DFT results

hafnon (HfSiO4), (001) plane strained biaxially by +0.5%
functional: hybrid DFT (HSE06)
perpendicular strain ε_⊥ along the (001) normal: -0.300 %

Pb4GeS5 (space group I4), (001) plane strained biaxially by -2.4%
functional: DFT (r2SCAN)
perpendicular strain ε_⊥ along the (001) normal: 0.981 %

ordered Ge0.9Sn0.1 (space group I-4), (001) plane strained biaxially by +0.8%
functional: DFT (r2SCAN)
perpendicular strain ε_⊥ along the (001) normal: -0.574 %

HfFe2B2 (space group I4/mmm), (001) plane strained biaxially by +0.75%
functional: DFT-PBEsol
perpendicular strain ε_⊥ along the (001) normal: -0.591 %